Computed values

| compound | symmetry | method | density of electronic states at ε_F [per eV per atom] |
|---|---|---|---|
| Sc₂SrS₃ | P3̄m1 | r²SCAN | 0.37 |
| Al₃Cu₂PdZr₃ | P6̄2m | r²SCAN | 0.44 |
| NiHfY | P4/nmm | r²SCAN | 0.97 |
| Rh3Ir7 | C2/m | r²SCAN | 0.96 |
| Ti₇SiN₈ | Fm3̄m | r²SCAN | 0.48 |
| Au₄Rh₃La₂ | Fmmm | r²SCAN | 0.58 |
| Al₉Ir₂Sr | P6/mmm | r²SCAN | 0.12 |
| Am₂CsCl₈ | C2/m | r²SCAN+rVV10 | 0.63 |
| SrRhGe2Si | I4mm | r²SCAN | 0.34 |
| Ga₃Pt₂Y₂ | C2/m | r²SCAN | 0.56 |
| SrY3Pt8 | P3m1 | r²SCAN | 0.57 |
| Ga₄Cu₃NiCa₂ | P4̄m2 | r²SCAN | 0.45 |
| NbSnSe₂ | P6₃/mmc | r²SCAN | 0.30 |
| SnNiSc | P6̄2m | r²SCAN | 0.29 |
| Au₅Ba | R32 | r²SCAN | 0.27 |
| Al₆AuDy₂Si₄ | R3̄m | r²SCAN | 0.21 |
| PdCaSi | P2₁/c | r²SCAN | 0.37 |
| Al₂GaZnSr | Imm2 | r²SCAN | 0.24 |
| Ru₂TiSc | P4/mmm | r²SCAN | 0.43 |
| Rh7Sn3B2 | Cmmm | r²SCAN | 0.33 |
| AgPtZr | I4mm | r²SCAN | 0.36 |
| PtCa₂As₂ | C2/m | r²SCAN | 0.31 |
| Ba2Pd2Au | Immm | r²SCAN | 0.43 |
| AgSc₂C | R3̄m | r²SCAN | 0.42 |
| Co₆Nb₅Ta₂ | R3̄m | r²SCAN | 0.92 |
| SnGa₆Ag | P1̄ | r²SCAN | 0.36 |
| AlTa₅B₂ | I4/mcm | r²SCAN | 0.40 |
| La6Ge2SeS3 | C2/m | r²SCAN+rVV10 | 0.34 |
| Sc₄PS₂ | Cmcm | r²SCAN | 0.62 |
| V₅Nb₅Ge₆ | Amm2 | r²SCAN | 0.54 |
| MgPd2Si | Cmcm | r²SCAN | 0.28 |
| SnLa₂Si₂ | Cmmm | r²SCAN | 0.55 |